Calculated properties

OH-functionalized Si(100)-(2×1) with one OH/H pair on each dimer, identically oriented throughout the row, reaction O-H* + O-Zr(C5H5)(NMe2)2* → (O)2Zr(C5H5)(NMe2)* + HNMe2 (later ligand exchange; following O-H* + ZrCp(NMe2)3 → O-Zr(C5H5)(NMe2)2* + HNMe2; the grafted Zr is bonded to one O of the surface), 1.18 nm² cell | r²SCAN+rVV10 (remark: may be largely strain) | newly formed Zr–O bond distance in the final state: 2.01 angstrom
F on O's site in amorphous In-Ga-Zn oxide (In:Ga:Zn = 10:1:1), at an O site originally bonded to Ga at 1.84 Å, In at 2.04 Å, In at 2.14 Å | r2SCAN meta-GGA (remark: a learned potential made the glass; not checked against measurements; one site in one model) | Fermi level, counted upwards from the conduction band minimum, at which the ion takes two electrons and parts into a neutral O vacancy and a distant ion (charge +1): 0.61 eV
SrTiO3 in the cubic Pm-3m structure with 6.25% of the Ti atoms replaced by Sn (1.0×10²¹ cm⁻³), periodic array of neutral dopants, at the undoped r2SCAN lattice, no spin-orbit coupling | LAK on r²SCAN geometries (remark: not checked against measurements; forms that distort the whole host were lower) | CB group velocity divided by that of the pristine host, corrected for supercell folding and taken at the level one electron per impurity atom would reach: 1 | spectral weight retained by the unfolded CB at the energy that one electron per dopant would fill it to: 71 % | proportion of conduction-band wavefunction weight on Sn sites at EF assuming one electron per dopant: 0.0 % | pre-doping CB weight on the replaced atom at EF for 1 e⁻ per dopant: 6.0 %
cubic yttria, N_O–N_O center, in its lowest form at each charge | DD-r²SCAN (remark: the supercell may bias an open shell's anisotropy; not checked against measurements) | lowest principal value of the elastic dipole tensor for q = +2, EF = E_VBM (positive = expansive): 0.6 eV | intermediate principal value of the elastic dipole tensor (positive = expansive) for charge state +2, Fermi level at the VBM: 6.8 eV | highest principal component of the elastic dipole tensor, P_max (charge state +2, Fermi level at the valence band maximum, positive for expansion of the host): 11.8 eV
initially bare (110)-oriented GaAs after a surface uptake of 8.9 × 10¹⁴ HBr/cm², 1.35 nm² cell | r²SCAN+rVV10 (remark: a rebuilt layer, which a real surface needn't reach; from a provisional projection) | average As-Ga back-bond ICOHP before surface modification (bonds that stay intact, surface As that receives 1 added H): -5.08 eV | mean ICOHP of the intact As–Ga back bonds after modification, for surface As bonded to 1 added H: -5.03 eV
reactant complex (RC) of the protolysis GaClF2(g) + HCl(g) → GaCl2F(g) + HF(g), singlet | r²SCAN-D4//ωB97X-D3(BJ) (remark: not checked against measurements) | enthalpy change from the free reactants at 298 K: -44.6 kJ mol⁻¹
t-HfO2 (101) slab in vacuum (P42/nmc, 6 cation layers), indexed on a 3.6 × 3.6 × 5.2 Å cell, with 2 H2O taken up on each face, doped with 2 La for Hf and 1 O vacancy per 45 Å² cell, dopants in the outermost cation layer at the face with the lower vacuum level before doping | one-shot HSE06 on r²SCAN+rVV10 orbitals and geometries (remark: not checked against measurements; includes the doped film's leaving its phase; includes a lasting rearrangement of the host) | solution energy E_sol of La from hexagonal La2O3, with release of monoclinic HfO2: -0.774 eV per La
Cu-for-Co substitution at the Σ9 (221)[1-10] STGB of fluorite-structured CoSi2, 0.79 solute atoms per nm² | r2SCAN meta-GGA (remark: not checked against measurements) | most-stable-site segregation energy, bulk CoSi2 same-site reference, negative when bound: -0.05 eV